First-principles data

Compound, Space group, Case, Theory, Remark, Result
Rb2ScSbSe4, P2/m, -, r²SCAN, -, calculated smallest direct gap 1.627 eV
Hg2SnGeSb3P, P1, at 2 GPa, GGA-PBEsol, -, longest distance from Sb to its first shell of neighbours 2.815 Å; change in volume -3.684 %
CoPtPdNi5, P4/mmm, -, PBEsol+SOC, -, magnetic moment 0.69 μB/atom
Mg3Pt2In2, R-3m, -, r²SCAN, -, formation energy -0.65 eV/atom
Ru6In5Sn, Cmmm, -, r²SCAN, -, density of states within about 0.4 eV of the Fermi level 0.927 states/eV per atom
Ga2Al6P6BiSb, Cm, at 0.5 GPa, LDA, "doubtful: the average over energy may be far from the value at the Fermi level itself, and can even change the other way", density of states within about 0.4 eV of the Fermi level 0.111 states/eV per atom
AgAu3Ga4O8, R-3m, on the lattice of AgAu3In4O8, HSE, -, calculated band gap 0.82 eV
CuCd2GaS4, Pmn2_1, -, evGW@r2SCAN, doubtful, extinction coefficient at 589 nm 0.235
C8H12N4, P-1, +1.2% uniaxial strain along [001], HSE06+D3, -, calculated band gap 4.82 eV
HfTaNb4B8, C2/m, +2.25% biaxial strain in the (001) plane, r²SCAN, -, "density of states within about 0.4 eV of the Fermi level 0.251 states/eV per atom; energy relative to the unstrained cell 21.13 meV/atom; mean in-plane stress, positive in tension 13.70 GPa"
VGe2 (vanadium digermanide), Fddd, -, GGA-PBEsol, -, density of states within about 0.4 eV of the Fermi level 0.535 states/eV per atom
LiICl2, P6_3/mmc, at 2 GPa, GGA-PBEsol, -, volume 24.3 Å³/atom
CdSnAs2, Ama2, +1.5% biaxial strain in the (001) plane, r²SCAN, -, "density of states within about 0.4 eV of the Fermi level 0.112 states/eV per atom; energy relative to the unstrained cell 2.292 meV/atom; mean in-plane stress, positive in tension 0.908 GPa"
V2CrGaO6, R3, -, PET-OMat-S (machine-learned potential), without LO-TO splitting, highest zone-center phonon 656 cm-1
NiSe2 (nickel diselenide), Pa-3, -, r²SCAN, -, calculated band gap 0.00 eV
AlB3N4, Imm2, -, rev-vdW-DF2, -, electron effective mass 0.65 m_e